r2SCAN run on rhombohedral Zr2Mg3 (#166), biaxially strained by +3% in the (0001) plane finished: out-of-plane strain normal to (0001) = -1.000 %
r2SCAN run on rhombohedral LaSrPSe (#160), biaxially strained by +1.6% in the (0001) plane finished: out-of-plane strain normal to (0001) = -1.268 %
r2SCAN run on TiTaGaC (P-3m1), -3% biaxial strain in the (0001) plane finished: out-of-plane strain normal to (0001) = 2.008 %
r2SCAN run on trigonal Al3NiPtRh (#156), biaxially strained by -1.5% in the (0001) plane finished: out-of-plane strain normal to (0001) = 1.174 %
r2SCAN run on rhombohedral AlB4N3P2 (#160), biaxially strained by -2% in the (0001) plane finished: out-of-plane strain normal to (0001) = 0.508 %
r²SCAN+D3(BJ) run on rhombohedral PbLu2I2 (#166), biaxially strained by -0.75% in the (0001) plane finished: out-of-plane strain normal to (0001) = 0.518 %
r2SCAN run on hexagonal Hf2GeN (#194), biaxially strained by +1.2% in the (0001) plane finished: out-of-plane strain normal to (0001) = -1.267 %
r2SCAN run on Ti2CSi MAX phase, biaxially strained by +0.5% in the (0001) plane finished: out-of-plane strain normal to (0001) = -0.297 %
r²SCAN+D3(BJ) run on BSe (R-3m), +0.8% biaxial strain in the (0001) plane (remark: doubtful: the cell may not be fully relaxed) finished: out-of-plane strain normal to (0001) = 0.258 %
r2SCAN run on trigonal GaSc2N3 (#164), biaxially strained by +0.5% in the (0001) plane finished: out-of-plane strain normal to (0001) = -0.220 %
r²SCAN+D3(BJ) run on rhombohedral ZrS2 (#166), biaxially strained by -2% in the (0001) plane finished: out-of-plane strain normal to (0001) = 0.990 %
r2SCAN run on 2H-InAs, biaxially strained by -4.5% in the (0001) plane finished: out-of-plane strain normal to (0001) = 2.558 %
r2SCAN run on hexagonal La2RbCsO4 (#187), biaxially strained by -1.5% in the (0001) plane finished: out-of-plane strain normal to (0001) = 0.887 %
r2SCAN run on trigonal Al2NP (#156), biaxially strained by +0.5% in the (0001) plane finished: out-of-plane strain normal to (0001) = -0.314 %
r2SCAN run on rhombohedral V2Sr3O8 (#166), biaxially strained by -1.2% in the (0001) plane finished: out-of-plane strain normal to (0001) = 0.772 %
r2SCAN run on Zr3TaC2N2 (R-3m), +3% biaxial strain in the (0001) plane finished: out-of-plane strain normal to (0001) = -1.944 %